First-principles data

formula & space group & case & functional & remark & substitutional energy [eV] \\
\hline
beta-indium(II) selenide & - & substitutional Lu on the In site, 1 in every 16 substituted & r²SCAN+D3(BJ) & - & -1.41 \\
Li2Se3Sn2 & P-1, triclinic & substitutional Pb on the Sn site, 1 in every 10 substituted & MS-B86bl & doubtful: it includes the strain energy of another functional's geometry & -0.23 \\
4H-zinc monosulfide & - & substitutional W on the Zn site (site 1 of 2), 1 in every 16 substituted & DFT-PBEsol & - & 4.62 \\
MgS2TeZn2 & Imm2, orthorhombic & substitutional Cu on the Mg site, 1 in every 5 substituted & DFT-r2SCAN & - & 2.30 \\
thortveitite-type Sc2Ge2O7 & C2/m & Pd substituting for Ge, 1 in 6 & AM05 & doubtful: it includes the strain energy of another functional's geometry & 5.61 \\
ordered Cs0.5Na0.5C & Pbcm, orthorhombic & substitutional N on the C site (5-fold site), 1 in every 16 substituted & DFT (LDA) & doubtful: it includes the strain energy of another functional's geometry & -1.56 \\
IrSnZr & P-62c, hexagonal & substitutional Mn on the Ir site (10-fold site), 1 in every 12 substituted & r²SCAN+rVV10 & doubtful & 2.46 \\
Hf4InN2Zn & P-6m2, hexagonal & substitutional Ni on the Zn site, 1 in every 4 substituted & DFT-r2SCAN & - & 0.34 \\